Simulation summary

SiH2 adsorbate on a hydroxylated monoclinic HfO2(-111) surface with terminal and bridging OH coverages of 2.3 and 2.3 per nm², respectively, coverage 0.76 per nm², intact | r2SCAN+rVV10 | adsorbate charge state from Bader charge analysis (net charge, electron gain negative): 0.26 e | vacuum-level change caused by the adsorbate: 0.07 eV
CH3CH2CH2CH adsorbed on Rh(211) | rev-vdW-DF2 | sum of net atomic Bader charges over the adsorbate: -0.16 e | Δφ on adsorption at 1.07 nm² per adsorbate: -0.34 eV | largest harmonic frequency of the adsorbed species: 3005 cm-1
SiMe3(NMe2) adsorbed on bare bixbyite Y2O3(111), coverage 0.52 per nm², intact | r2SCAN+rVV10 | adsorbate charge state from Bader charge analysis (net charge, electron gain negative): -0.04 e | vacuum-level change caused by the adsorbate: -0.50 eV
CHCHCHCHCCH adsorbed on N/Ti-terminated TiN(100) | rev-vdW-DF2 | sum of net atomic Bader charges over the adsorbate: -1.22 e | Δφ on adsorption at 1.07 nm² per adsorbate: 0.57 eV | largest harmonic frequency of the adsorbed species: 3114 cm-1